First-principles data

Formula; Space group; Case; Method; Remark; Result
a Si vacancy with added 3 H near the interface of Si3N4 on Si(001); -; 1.2 Å into the Si from interface 1; HSE06 hybrid DFT; "one site in one model; includes a wider rearrangement of the stack; its rebonding leaves an atom further out short of a bond; a nearby site is lower; a lower state of another sort isn't counted; its depth differs with its charge; not checked against measurements"; binding energy (positive if bound) relative to 3 free H atoms (Fermi level at the VBM of Si) 8.54 eV
α-alumina; R-3c, No. 167; Y_Al-Ga_Al associate, charge -1, spin 1/2, about C1 symmetry, nucleus: Al with 6 O at 1.70 to 2.05 Å, 3.82 Å from the atom with the most spin; HSE06 hybrid DFT; "this charge is never the stable one; the isotropic part lacks core polarization"; "isotropic ²⁷Al hyperfine coupling a 25.2 MHz; axial ²⁷Al hyperfine coupling b (A∥ = a + 2b) 1.41 MHz"
MoH2Cp2 adsorbed on Mo(110) precovered with 10.3 CO per nm²; -; simulation cell of 1.75 nm² in the surface plane; optB88-vdW//rev-vdW-DF2; "the same calculation in rev-vdW-DF2 missed its lab check on clean surfaces; an adsorbate's ring lies on the surface, and has nearly left its metal; an adsorbed state may be short-lived"; adsorption energy (negative if bound) -1.79 eV
amorphous multicomponent oxide with In, Ga and Zn cations in a mole ratio of 5:1:6; -; "O atom (neighbours In at 2.12 Å (which has 4 O), In at 2.26 Å (4 O), In at 2.30 Å (6 O), In at 2.43 Å (6 O); 2.53 Å from the defect) at an O vacancy holding one H (charge 0; as H on metal; the missing O was bonded to 2 In and 2 Zn; nearest metals Zn at 1.9 Å, In at 2.0 Å, In at 2.0 Å, Zn at 2.3 Å and Zn at 3.1 Å)"; LAK on r2SCAN geometries; "a learned potential made the glass; it may ionize in a larger cell; this form is never the stable one in HSE06"; "net s spin on the atom (in its PAW sphere) 0.004 electrons; net p spin on the atom (in its PAW sphere) 0.053 electrons"
h-boron nitride; -; Mg_B-Mg_B associate, at the measured lattice, charge -1, spin 1/2, about C1 symmetry, nucleus: Mg with 4 N at 1.92 to 2.27 Å, part of the defect, 1.92 Å from the atom with the most spin; HSE06 hybrid DFT; "this charge is never the stable one; the isotropic part lacks core polarization"; "principal ²⁵Mg hyperfine value (smallest in size) -1.41 MHz; principal ²⁵Mg hyperfine value (middle in size) 3.34 MHz; principal ²⁵Mg hyperfine value (largest in size) 3.54 MHz"
the reaction CH2OH* → HCHO* + H* on Al-terminated Ni2Al3(10-11); -; -; optB88-vdW//rev-vdW-DF2; not checked against measurements; reaction energy (each species adsorbed separately) -0.97 eV
α-gallium nitride; -; Zn_Ga-F_N associate, charge +1, Cs symmetry, atom: the defect's F, with 3 Ga and 1 Zn as neighbours; r2SCAN meta-GGA; -; "single-atom (Einstein) wavenumber (stiffest axis, with all other atoms held) 272 cm-1; single-atom (Einstein) wavenumber (middle axis, with all other atoms held) 254 cm-1; single-atom (Einstein) wavenumber (softest axis, with all other atoms held) 231 cm-1"
monoclinic hafnium oxide; -; Mg_Hf-C_O associate, charge state 0, S = 1, O site with 3 Hf neighbors at 2.08 Å on average, approximate C1 symmetry; PBEsol on HSE06 geometries; the ground state is unsure; "net spin on all the C atoms 1.13 electrons; net spin on all the Hf atoms 0.26 electrons; net spin on all the Mg atoms 0.03 electrons; net spin on all the O atoms 0.58 electrons"